Calculated properties

1. Al3CuNi2 (space group Imma): EAM (force field) highest zone-center phonon frequency of the computed cell 314.0 cm-1, ΔE_mix vs. P6/mmm AlCu and P6/mmm AlNi 2.559 meV atom⁻¹
2. MgCu2GeTe2Se2 (space group #42): r2SCAN highest zone-center phonon frequency of the computed cell 269.8 cm-1, ΔE_mix vs. I-42m MgCu2GeSe4 and I-42m MgCu2GeTe4 18.75 meV atom⁻¹
3. VGe3S8 (space group #71): MACE-MPA-0 (machine-learned potential) (remark: not the ground state) highest zone-center phonon frequency of the computed cell 345.9 cm-1
4. ordered Cs1.5Rb0.5PdH4 (space group #81): r2SCAN highest zone-center phonon frequency of the computed cell 1868 cm-1, ΔE_mix vs. P42/mnm Cs2PdH4 and P42/mnm Rb2PdH4 2.592 meV atom⁻¹
5. RbScZnBr4Cl2 (space group C2): HSE06 highest zone-center phonon frequency of the computed cell 298.7 cm-1, ΔE_mix vs. P312 RbScZnBr6 and P312 RbScZnCl6 0.477 meV atom⁻¹
6. SbAsP6 (space group #146): r2SCAN+D4 highest zone-center phonon frequency of the computed cell 417.0 cm-1, ΔE_mix vs. R3 AsP3 and R3 SbP3 8.766 meV atom⁻¹
7. BaSrAg2S2Se (space group #8): r2SCAN highest zone-center phonon frequency of the computed cell 250.4 cm-1, ΔE_mix vs. C2/m Ba2Ag2S2Se and C2/m Sr2Ag2S2Se 5.257 meV atom⁻¹
8. Zn4SnSiO8 (space group I-4): AM05 highest zone-center phonon frequency of the computed cell 833.6 cm-1
9. BaMnSO (space group #11), biaxially strained by +2% in the (010) plane, cell otherwise fixed: r2SCAN highest zone-center phonon frequency of the computed cell 629.1 cm-1, maximum spin magnetic moment on a single atom 3.907 Bohr magnetons, total energy per atom referenced to zero strain 7.435 meV atom⁻¹, ⟨σ_∥⟩ (tension positive) 2.788 GPa
10. ordered Mo0.5W0.5Se0.5S1.5 (space group #8): rVV10 highest zone-center phonon frequency of the computed cell 427.6 cm-1, ΔE_mix vs. P-6m2 MoWSe4 and P-6m2 MoWS4 1.591 meV atom⁻¹
11. ordered Hf2.5Ti0.5In (space group #21): HSE06 highest zone-center phonon frequency of the computed cell 221.4 cm-1, ΔE_mix vs. I4/mmm Ti3In and I4/mmm Hf3In 17.63 meV atom⁻¹
12. GaP (space group #136): GFN1-xTB (tight binding) highest zone-center phonon frequency of the computed cell 340.9 cm-1
13. chalcopyrite MgSiP2: r2SCAN highest zone-center phonon frequency of the computed cell 480.6 cm-1
14. Ga2Te2Se (space group I41md): LC-ωPBE highest zone-center phonon frequency of the computed cell 301.6 cm-1
15. ordered GaAlTe2.5S0.5 (space group #8): rVV10 (remark: doubtful: the cells may differ in a second way, such as a distortion that only some of them made, so their differences needn't come from the stated change) highest zone-center phonon frequency of the computed cell 341.6 cm-1
16. HgSe (space group P42/mnm): r2SCAN highest zone-center phonon frequency of the computed cell 179.8 cm-1